Computed values

Mo(HF)NF3 adsorbed on Mo/N-terminated β-Mo2N(001) | rev-vdW-DF2 (remark: some starts fell apart, so it may be short-lived) | minimum Mo-Mo bond length between adsorbate and surface 2.71 Å | shortest F-Mo distance (adsorbate F, surface Mo) 2.09 Å | shortest N-Mo distance (adsorbate N, surface Mo) 2.00 Å | longest Mo-F bond length in the adsorbate 2.48 Å | F–H bond length in the adsorbate 0.98 Å | Mo–N bond length in the adsorbate 1.79 Å
MoO(PhEt) adsorbed on Mo(111), PhEt: ethylbenzene | rev-vdW-DF2 | minimum Mo-Mo bond length between adsorbate and surface 2.60 Å | shortest C-Mo distance (adsorbate C, surface Mo) 2.23 Å | shortest H-Mo distance (adsorbate H, surface Mo) 2.08 Å | shortest O-Mo distance (adsorbate O, surface Mo) 1.90 Å | longest C-C bond length in the adsorbate 1.52 Å | longest Mo-C bond length in the adsorbate 2.50 Å